Computed values

Measurements on unstrained SiC (21R, R3m) find a band gap of 2.85 eV (indirect, exciton energy gap, free-exciton binding energy not added, low temperature, optical absorption and luminescence). 21R-SiC (+1.6% (10-10) biaxial strain) was studied in WC, where its theoretical E_gap equals 1.54 eV.
trigonal ordered WS1.25Se0.75 [P3m1, trigonal] (-1.5% (0001) biaxial strain) was studied in GFN1-xTB (tight binding), where its theoretical E_gap equals 1.23 eV.
Within r2SCAN meta-GGA, hexagonal Ag4In [P-6m2, hexagonal] (+1.2% (0001) biaxial strain) is found to have a theoretical E_gap of 0.00 eV.
Within HSE06@PBE, CuPt-ordered Ga0.5Al0.5As is found to have a theoretical E_gap of 1.61 eV.
CdNiCl4 [C2/m] was studied in rVV10, where its theoretical E_gap equals 1.31 eV.
In experiments on GeSe (Pnma), the band gap is 1.1 eV (orthorhombic distorted rocksalt). Within HSE06 hybrid DFT, alpha-GeSe [Pnma, orthorhombic] is found to have a theoretical E_gap of 1.38 eV.
Within HSE06 hybrid DFT, rhombohedral AlBNSb [R3m, rhombohedral] is found to have a theoretical E_gap of 0.00 eV.
orthorhombic PtNiSi2 [Pmn2_1, orthorhombic] (+1% [010] uniaxial strain, lateral dimensions fixed) was studied in LAK, where its theoretical E_gap equals 0.00 eV.
KLaTi2O6 [Pmm2] was studied in r2SCAN meta-GGA, where its theoretical E_gap equals 2.35 eV.
Within HSEsol, InGa3As2Sb2 [P3m1] (+2.4% biaxial strain in the (0001) plane) is found to have a theoretical E_gap of 0.00 eV.
tetragonal Na4Cd2CS2 [P4/mmm, tetragonal] was studied in AM05, where its theoretical E_gap equals 0.00 eV.
ZnAl2O4 spinel (+2.25% strain applied along the [111] axis) was studied in HSE06@PBE, where its theoretical E_gap equals 5.71 eV.
Within GW (G0W0 from PBE), perovskite CsCdF3 is found to have a theoretical E_gap of 6.08 eV.
triclinic ordered BaHf0.75Zr0.25S3 [P-1, triclinic] (-1% strain applied along the [001] axis) was studied in HSE06@PBE, where its theoretical E_gap equals 2.16 eV.
Within AM05, trigonal ordered W0.5Mo0.5N [P-3m1, trigonal] (external pressure of 16 GPa) is found to have a theoretical E_gap of 0.00 eV.
orthorhombic K4NaAgCl6 [Cmmm, orthorhombic] (applied [010]–[001] shear of +3.38%) was studied in GGA-PBE, where its theoretical E_gap equals 2.78 eV.